DFT results

Compound	System	Method	Remark	Binding energy E_b of the nitrogen 1s level with respect to the vacuum level of the surface without adsorbates (calibrated to one measured line) [eV]
aminated monoclinic HfO2(001) (bridging NH2: 3.8 nm⁻², bridging OH: 3.8 nm⁻²)	surface N atom (bonded to 2 H and 2 Hf, and to Hf of the adsorbate; donating an H bond to Cl; 0.1 Å above the adsorbate-free surface's top heavy atom) beside intact adsorbed HfCl4, at a coverage of 0.95/nm²	HSE06 ΔSCF on r2SCAN+rVV10 geometries	its lab check passed, but had no case like this; the surface is metastable, as it has a lower form	402.40